Simulation summary

Task: estimate the r²SCAN result for GaRhF6 (space group R-3, No. 148).
Answer: avg. on-site spring constant k of Ga 341 N/m, avg. on-site spring constant k of Rh 578 N/m and avg. on-site spring constant k of F 166 N/m